First-principles data

Compound  Space group  System  Functional  Remark  Substitution energy [eV]
NiPd₆Rh  P4/mmm  Co at the Rh position (Co_Rh), 1/4 substitution  r²SCAN  doubtful  -0.33
MgCd5Te6  P-4m2  Se substituting for Te (site 1 of 3), 1 in 12  r²SCAN+D4  -  -0.33
BaSb₃  C2/m  Bi at the Sb position (Bi_Sb) (3-fold site), 1/24 substitution  N12  doubtful: it includes the strain energy of another functional's geometry  0.10
CsKSb₃  Fmmm  Sr at the K position (Sr_K), 1/6 substitution  GGA-PBEsol  -  -1.04
NbIr  P4/mmm  Ba substituting for Nb, 1 in 16  MACE-MPA-0 (machine-learned potential)  -  4.76
Ge₃Sc₅  P6₃/mcm  Mo at the Sc position (Mo_Sc) (8-fold site), 1/20 substitution  PET-OMat-S (machine-learned potential)  -  1.36
MgNi₄O₈  R3̄m  Cl at the O position (Cl_O) (3-fold site), 1/16 substitution  optPBE-vdW  not the ground state  0.86
Mn2Ge  P63/mmc  Sb substituting for Ge, 1 in 12  GGA-PBEsol  -  1.00
Cd2HgS2Se  Imm2  As substituting for Se, 1 in 5  r²SCAN-L  doubtful: it includes the strain energy of another functional's geometry  1.77
chalcopyrite cadmium germanium phosphide  -  Br at the P position (Br_P), 1/16 substitution  MACE-MPA-0 (machine-learned potential)  -  0.04
D022 titanium trialuminide  I4/mmm  Sc at the Al position (Sc_Al) (site 1 of 2), 1/27 substitution  HSE  doubtful: it includes the strain energy of another functional's geometry  0.61
PtPbBi6I12  R-3  Te substituting for I (3-fold site), 1 in 24  MACE-MPA-0+D3(BJ) (machine-learned potential)  -  0.90
Sb₂Se  P3̄m1  Pb at the Sb position (Pb_Sb) (site 3 of 3), 1/24 substitution  OFR2  doubtful: it includes the strain energy of another functional's geometry  0.32
Ti2Ni  Fd-3m  Pd substituting for Ni, 1 in 8  SevenNet-0 (machine-learned potential)  -  -0.40
phosphorus  -  substitutional O (O_P) in a sheet, 1/48 substitution  r²SCAN  -  -0.54
InPd₅Se  P4/mmm  Te at the Se position (Te_Se), 1/4 substitution  PET-OMat-S (machine-learned potential)  -  -0.26
B₄Co₄La  P4₂/n  Lu at the La position (Lu_La), 1/4 substitution  mBEEF  doubtful: it includes the strain energy of another functional's geometry  -0.63
Zn4SnGeO8  I-4m2  Cd substituting for Zn, 1 in 8  SOGGA  -  1.06
FeNiPt₂  P4/mmm  Ir at the Ni position (Ir_Ni), 1/8 substitution  r²SCAN  -  0.61
Ge₃Si₄Sn₅  Pm  Bi at the Sn position (Bi_Sn) (site 5 of 5), 1/10 substitution  r²SCAN  -  0.78
YAl3C3  P63/mmc  Sn substituting for Al (3-fold site), 1 in 18  GGA-PBEsol  -  2.44
PdRhSc₂  P4/mmm  Ni at the Pd position (Ni_Pd), 1/8 substitution  GGA-PBEsol  -  0.87
MgP₃Rh₄Y₂  C222  Hf at the Y position (Hf_Y), 1/6 substitution  r²SCAN  -  1.18
C₃Mo₂Ti₂  R3̄m  B at the C position (B_C) (next to 6 Ti), 1/12 substitution  r²SCAN+SOC  -  1.35
B₄Ca₂NiRh₄  Fmmm  Hf at the Ca position (Hf_Ca), 1/8 substitution  GGA-PBEsol  -  0.48
Ba₈IrSr₆  R3̄  La at the Ba position (La_Ba) (12-fold site), 1/16 substitution  r²SCAN+rVV10  -  0.88
Al₇AsP₂Sb₄  R3m  Si at the Sb position (Si_Sb) (site 1 of 4), 1/16 substitution  HSE  doubtful: it includes the strain energy of another functional's geometry  1.16
beta1-AlCu₃  Fm3̄m  Ir at the Al position (Ir_Al), 1/8 substitution  PET-OMat-S (machine-learned potential)  -  1.38
cubic Laves phase Cr₂Zr  -  Mo at the Zr position (Mo_Zr), 1/8 substitution  r²SCAN  -  0.28
Cr23C6  Fm-3m  Lu substituting for Cr (3-fold site), 1 in 23  HSE  -  1.33
BTO  Amm2  Au at the Ti position (Au_Ti), 1/6 substitution  LDA  doubtful: it includes the strain energy of another functional's geometry  10.54
silicon  Ia3̄  substitutional W (W_Si), 1/64 substitution  GGA-PBEsol  -  2.42